{"compound": "monoclinic Ba2AgIn2", "space_group": "#12", "system": "Tl on the In site (3-fold site), 1-in-12 replacement", "method": "r2SCAN meta-GGA", "DOS near EF (about ±0.4 eV) [states/eV per atom]": 0.542}
{"compound": "cubic thallium(I) astatide (TlAt)", "space_group": "#225", "system": "(001) surface, 10.5 Å slab", "method": "r2SCAN+rVV10+SOC", "surface energy σ [J/m2]": 0.19}
{"compound": "V6W5Mo", "space_group": "Immm", "system": "(001) surface, 6.4 Å film", "method": "r2SCAN+SOC", "remark": "doubtful: it includes the strain energy of another functional's geometry", "surface energy σ [J/m2]": 3.24}
{"compound": "monoclinic CuHg2GaTeS3", "space_group": "#8", "method": "TM", "remark": "doubtful: it includes the strain energy of another functional's geometry", "heat of formation [eV/atom]": -0.26}
{"compound": "LaPdSn", "space_group": "Pnma", "method": "SOGGA", "remark": "doubtful: it includes the strain energy of another functional's geometry", "heat of formation [eV/atom]": -0.94}
{"compound": "orthorhombic disodium acetylide (NaC)", "space_group": "#71", "system": "Mg on the Na site, 1-in-16 replacement", "method": "r2SCAN meta-GGA", "remark": "doubtful", "M_tot per cell [Bohr magnetons]": 0.106, "largest atomic spin magnetic moment [Bohr magnetons]": 0.002}
{"compound": "(100)-oriented tetragonal Ti4Fe surface", "space_group": "#87", "system": "14.1 Å slab", "method": "OFR2", "work function [eV]": 3.71}
{"compound": "tetragonal Pd23SiIn8", "space_group": "#119", "method": "GGA-PBEsol", "DOS near EF (about ±0.4 eV) [states/eV per atom]": 0.458}
{"compound": "monoclinic MgCd5S4Te2", "space_group": "#8", "system": "neutral vacant Cd site (site 3 of 5), periodic cell with 36 atoms", "method": "r2SCAN meta-GGA", "remark": "doubtful: the moment doesn't fit the electron count, so bands are partly filled on this k-mesh", "M_tot per cell [Bohr magnetons]": 1, "largest atomic spin magnetic moment [Bohr magnetons]": 0.126}
{"compound": "(110)-oriented cubic Li2CaGe surface", "space_group": "#225", "system": "11.6 Å slab", "method": "GGA-PBEsol", "computed band gap [eV]": 0.00}
{"compound": "orthorhombic cadmium orthostannate (Cd2SnO4)", "space_group": "#55", "system": "(110) surface, 9.7 Å slab", "method": "HISS", "remark": "doubtful: it includes the strain energy of another functional's geometry", "surface energy σ [J/m2]": 1.19}
{"compound": "hexagonal Ca2RhAl3", "space_group": "#194", "method": "HSE06 hybrid DFT", "DOS near EF (about ±0.4 eV) [states/eV per atom]": 0.410}
{"compound": "H2Cu3O2F4", "space_group": "P21/c", "method": "r2SCAN+rVV10", "remark": "not the ground state", "largest atomic spin magnetic moment [Bohr magnetons]": 0.760}
{"compound": "trigonal Li2PdBr6", "space_group": "#162", "system": "2D slab, 2-layer stack", "method": "DFT-LDA", "cleavage energy Ecl [J/m2]": 0.10}
{"compound": "Ti3AlC", "space_group": "R-3m", "system": "Se substituting for C, 1 in 7", "method": "HSE06 hybrid DFT", "remark": "doubtful: it includes the strain energy of another functional's geometry", "substitution energy [eV]": 3.27}
{"compound": "(010)-oriented monoclinic V2Se3 surface", "space_group": "#8", "system": "10.3 Å slab", "method": "r2SCAN meta-GGA", "remark": "doubtful", "CBM depth below vacuum [eV]": 5.15}
{"compound": "tetragonal NbRu2RhAl2", "space_group": "#99", "system": "Co on the Ru site (14-fold site), 1-in-8 replacement", "method": "r2SCAN meta-GGA", "DOS near EF (about ±0.4 eV) [states/eV per atom]": 0.502}
{"compound": "monoclinic Ag7In2Sn", "space_group": "#8", "method": "GGA-PBEsol", "computed band gap [eV]": 0.00}
{"compound": "MoIr2", "space_group": "Pnma", "system": "(100) surface, 7.1 Å film", "method": "GGA-PBEsol", "DOS near EF (about ±0.2 eV) [states/eV per atom]": 1.077}
{"compound": "orthorhombic thallium cadmium trichloride (TlCdCl3)", "space_group": "#74", "system": "Zn on the Tl site, 1-in-6 replacement", "method": "HSE06 hybrid DFT", "computed widest gap in the density of states around EF [eV]": 3.151, "computed ε(lowest unoccupied) − ε(highest occupied) [eV]": 0.000}
{"compound": "orthorhombic Ti2TaNbC4", "space_group": "#47", "system": "neutral antisite Nb on the Ta sublattice, periodic cell with 32 atoms", "method": "r2SCAN+SOC", "DOS near EF (about ±0.4 eV) [states/eV per atom]": 0.268}
{"compound": "(100)-oriented orthorhombic Zr2PtSi2 surface", "space_group": "#71", "system": "5.7 Å slab", "method": "GGA-PBEsol", "work function [eV]": 4.19}
{"compound": "rhombohedral CsNaPb2Br6", "space_group": "#146", "system": "neutral vacant Pb site (site 2 of 2), 40-atom cell, chemical potentials of the pure elements", "method": "r2SCAN meta-GGA", "formation energy [eV]": 4.12}
{"compound": "(100)-oriented tetragonal Ni5Zn2As surface", "space_group": "#139", "system": "7.2 Å slab", "method": "DFT-LDA", "remark": "doubtful", "DOS near EF (about ±0.2 eV) [states/eV per atom]": 0.875}
{"compound": "Mn3Ni", "space_group": "P63/mmc", "system": "(10-10) surface, 8.5 Å film", "method": "PET-OMat-S (machine-learned potential)", "surface energy σ [J/m2]": 2.61}
{"compound": "Chevrel-phase Mo6BiSe8", "system": "Br on the Se site (4-fold site), 1-in-16 replacement", "method": "OFR2", "remark": "doubtful: the cells may differ in a second way, such as a distortion that only some of them made, so their differences needn't come from the stated change", "DOS near EF (about ±0.4 eV) [states/eV per atom]": 0.338}
{"compound": "orthorhombic MgZr5ScSn", "space_group": "#38", "method": "r2SCAN meta-GGA", "heat of formation [eV/atom]": -0.20}
{"compound": "Ti3FeIr2", "space_group": "P4/mmm", "system": "(101) surface, 11.2 Å film", "method": "BLYP", "computed band gap [eV]": 0.00}
{"compound": "FeRh2Al8", "system": "film, in (001) orientation,, thickness ≈ 11 Å, indices referred to the ordered cell", "method": "SCAN+rVV10", "remark": "not the ground state; doubtful", "spin polarization around the Fermi energy [%]": 4.56}
{"compound": "tetragonal Sc3Pd2Ag", "space_group": "#123", "method": "PBEsol+DMFT", "largest persistent d-electron local moment in the paramagnet [Bohr magnetons]": 0.011, "highest instantaneous on-site magnetic moment of the d electrons [Bohr magnetons]": 0.737, "ratio of the quasiparticle effective mass to the band mass": 1.004}
{"compound": "monoclinic Y5ScN6", "space_group": "#12", "system": "Si on the N site (site 2 of 2), 1-in-24 replacement", "method": "GGA-PBEsol", "remark": "doubtful", "M_tot per cell [Bohr magnetons]": 0.488, "largest atomic spin magnetic moment [Bohr magnetons]": 0.146}
{"compound": "Nb", "space_group": "Im-3m", "system": "Ba substituting for Nb, 3.12% Ba", "method": "vdW-DF3-opt1", "DOS near EF (about ±0.4 eV) [states/eV per atom]": 1.354}